Computed values

We ran DFT (r2SCAN) on the (102) face of Eu5Sn3H (europium tin hydride) in I4/mcm (Eu-terminated, with Sn beneath) and found that its shift of the outer Eu atoms toward the vacuum, relative to the slab midplane is -0.13 Å. When a random substitutional alloy of Ni2Si0.625Ge0.375O4 in Fd-3m is calculated with hybrid DFT (HSE06), the calculated E_gap is 4.6 eV. When a Te-on-Mo antisite (TeMo) in Mo1 O6 Te1 Zn1 in P21212 is calculated with r2SCAN+rVV10 with HSE06 band edges, the luminescence band width at 300 K for capture of a hole by the defect with charge -2 is 0.46 eV. We ran DFT (r2SCAN) on a neutral vacant Si site (VSi) in Ga2 Mg1 N4 Si1 in I-42m (at the Si-rich extreme) (remark: ends as another defect, in which one N atom has moved into the empty site) and found that its E_f is 10.4 eV. We ran r2SCAN with HSE06 band edges on a vacant O site (VO) in erbium pyrogermanate (Er2Ge2O7) (8b lattice site, (x, y, z) = (0.03, 0.08, 0.87), growth limit where this defect forms most easily) (remark: further charges may be stable) and found that its formation energy for E_F in the middle of the band gap is 0.96 eV. We ran r2SCAN with HSE06 band edges on Re on Si's site in 3C-SiC in F-43m (in the growth that favours it most) and found that its formation energy for E_F in the middle of the band gap is 3.54 eV. When C15 ZrFe2(110) surface in Fd-3m (terminated by a half-occupied layer of Fe, with ZrFe beneath) is calculated with DFT (r2SCAN), the WF is 4.0 eV. When an O-on-Sb substitution (OSb) in wurtzite AlSb is calculated with r2SCAN+rVV10 with HSE06 band edges (remark: further charges may be stable), the (+/-) charge transition level above the VBM is 0.58 eV, the (+/-) charge transition level below the CBM is 1.06 eV, the (-/2-) charge transition level above the VBM is 1.62 eV and the (-/2-) charge transition level below the CBM is 0.02 eV.